Calculated properties

Crystal, Symmetry, Case, Method, Remark, Result
Ga1 Sb3 Se1 Te5, -, free-standing 2D crystal, GGA-PBE, doubtful, electron affinity 4.62 eV
K2 O10 V3 Y2, "I4/mmm, No. 139", -, r²SCAN, -, "theoretical gap between occupied and unoccupied bands at the sampled k-points (may overestimate the band gap, reported as 0 below 0.1 eV) 0.00 eV"
In1 Na1 S2, "R-3m, No. 166", keeping the NaBiS2 lattice, mBJ, -, theoretical lowest direct bandgap 2.974 eV
Mo8 N5, "Cmmm, No. 65", -, PET-OMat-S (machine-learned potential), -, lowest optical phonon frequency at Γ (imaginary shown as negative) -171.2 cm^-1